Simulation summary

Task: estimate the PET-OMat corrected by r²SCAN, by classical dynamics result for rhombohedral lead uranate (PbUO4) in R-3m (element: O, temperature: 1200, vacancies: 2).
Answer: log ionic conductivity of O (or its upper limit) at 1200 K with 2% of its sites empty 0.47 log₁₀ of S/cm and activation energy of O's diffusion with 2% of its sites empty, in dynamics under a potential corrected by DFT 0.42 eV